Calculated properties

- C on Si's site near the interface of nitrided SiO2 on the polar faces of 4H-SiC, 5.8 Å into the 4H-SiC from interface 1, the Si face, (0001), of 4H-SiC against nitrided SiO2, at a site bonded to 4 C: HSE06 hybrid DFT (remark: one site in one model; one charge is only metastable; this method missed its lab check) transition level above valence band of amorphous SiO2 (+1/0) 2.39 eV, transition level below conduction band of amorphous SiO2 (+1/0) 5.09 eV, transition level above valence band of 4H-SiC (0/-1) 3.48 eV, transition level below conduction band of 4H-SiC (0/-1) -0.35 eV, transition level above valence band of amorphous SiO2 (0/-1) 5.97 eV, transition level below conduction band of amorphous SiO2 (0/-1) 1.50 eV